When trigonal K$_2$GeF$_6$ is calculated with r2SCAN+rVV10, the self-trapping energy E$_{ST}$ for electrons is 1.47 eV, the energy of the self-trapped electron level below the conduction band edge is 3.98 eV and the electron polaron hopping barrier is 1.00 eV.
When beta-CsBiS$_2$ (space group P2$_1$/c) is calculated with r2SCAN, the K$_0$ is 18 GPa.
We ran r2SCAN on ordered Ni$_2$Sn$_{0.5}$Ge$_{0.5}$ (space group P2$_1$/m) and found that its density is 9.33 g cm⁻³, its formation energy with respect to competing phases is 74 meV per atom, its cohesive energy (E$_{coh}$) is 4.46 eV atom⁻¹ and its DOS(E$_F$) is 0.54 per eV per atom.
When Hf$_3$InPbB$_4$ (space group P3m1) is calculated with r2SCAN, the V/N is 14.6 Å³/atom.
We ran HSE06 on BeGa$_2$GeAs$_4$ (space group I-42m) and found that its calculated min. direct gap is 1.67 eV and its bandgap calculated with spin–orbit coupling (SOC) is 1.23 eV.
When a neutral O vacancy defect in InSiO$_2$(AsO$_4$) (space group C2) (under oxygen-rich conditions) is calculated with HSE06, the defect formation energy is 2.22 eV.
When Mg4ZnO5 (space group I4/mmm) is calculated with HSE06, the calculated band gap is 4.65 eV.
When Hf$_9$TiSnO$_{21}$ (space group P-1) is calculated with r2SCAN, the V/N is 11.8 Å³/atom.
We ran r2SCAN+rVV10 on Ba$_4$Nd$_4$Cd$_4$OF (space group I-4) and found that its rigidity modulus is 15 GPa and its Young's modulus is 38 GPa.
When ZnBe2S3 (space group Cmc21) is calculated with HSE06, the V/N is 16.0 Å³/atom.
When Ca$_2$SnTe$_3$ (space group I4/mmm) is calculated with r2SCAN, the rigidity modulus is 25 GPa and the Young's modulus is 63 GPa.
We ran r2SCAN on Mn5Co3B32 (space group P2/m) and found that its formation energy with respect to competing phases is 37 meV per atom and its DOS(E$_F$) is 0.17 per eV per atom.
When the (111) face of Co$_4$PtB$_3$ (space group I4/mcm) is calculated with r2SCAN, the E$_{surf}$ is 1.98 J/m2.
We ran r2SCAN+rVV10 on NbWTe4 (space group Pmn21, No. 31) and found that its average surface energy of the equilibrium crystal shape is 0.43 J/m2, its percentage of total facet area from the dominant form in the equilibrium morphology is 55 %, its equilibrium crystal shape (ECS) flatness is 2.76, its elongation of the Wulff polyhedron is 1.05, its equilibrium morphology sphericity is 0.77 and its nanoparticle formation energy (size 5 nm) is -0.204 eV atom⁻¹.
We ran r2SCAN on CeSbSe (space group P4/nmm) (remark: the magnetic order is undecided) and found that its largest site-resolved magnetic moment is 0.90 μ_B, its magnetisation μ$_{0M}$ is 0.12 T, its spin polarization ratio at the Fermi energy (absolute value) is 86 % and its lowest energy among non-FM spin configurations, referenced to FM is 0.8 meV per magnetic atom.
When Sc3B5Bi (space group P-6m2) is calculated with r2SCAN, the V/N is 13.2 Å³/atom.